PET-OMat-S+D3(BJ) (machine-learned potential) run on Sb2Se2Te (space group R3m, No. 160), (0001)-plane biaxial strain: -2% finished: strain energy = 4.352 meV atom⁻¹, average in-plane stress (tensile positive) = -1.308 GPa